Computed values

## K2In2Te3 [C2/m, #12]
r²SCAN+rVV10 results
theoretical density: 4.40 g cm⁻³
energy relative to competing phases: -21 meV/atom
cohesion energy: 2.97 eV/atom

## Sr3Ge2O7 [P-1, #2]
r²SCAN+rVV10 results
magnetic moment: 0.00 μB/atom

## K2AuI [I4_1/amd, #141]
r²SCAN+rVV10 results
theoretical density: 4.22 g cm⁻³
energy relative to competing phases: 79 meV/atom
cohesion energy: 2.68 eV/atom

## TlGe3SbTe5 [R3m, #160], (11-20) surface
the study of adsorption in HSE06+D4 (starting from r²SCAN+rVV10's structures) results
remark: at this coverage
HSE06-D4 Ead of H: 0.58 eV

## NdPd3Si2 [Imma, #74]
r2SCAN results
B0: 146 GPa

## Nb3V [Cmcm]
r2SCAN results
shear modulus G: 43 GPa
modulus of elasticity in tension: 117 GPa

## SnGe3 [P-4m2, #115]
r²SCAN+rVV10 results
elongation of the Wulff shape: 1
Wulff shape flatness: 1.093
proportion of the equilibrium particle surface occupied by the dominant facet type: 30 %
average surface energy of the equilibrium crystal shape: 1.01 J/m2
formation energy ΔEf for a 5 nm crystallite: 0.247 eV/atom
sphericity of the Wulff shape: 0.97

## In15WSe16S8 [P1, #1]
r²SCAN+rVV10 results
theoretical density: 4.40 g cm⁻³
cohesion energy: 3.44 eV/atom

## AgCdVO4 [Pnma]
HSE06 results
calculated lowest direct bandgap: 3.63 eV
calculated band gap in the presence of spin-orbit coupling: 3.50 eV

## Ga5Ge [Cmmm, #65]
r2SCAN results
formation energy from the elements: 0.20 eV/atom

## Nb4GaB [P4/mcc, #124]
r2SCAN results
remark: −1.00 eV and −1.11 eV on other faces
H adsorption energy (r2SCAN): -0.90 eV

## Ba2LaO3 [Immm, #71]
r2SCAN results
formation energy from the elements: -2.87 eV/atom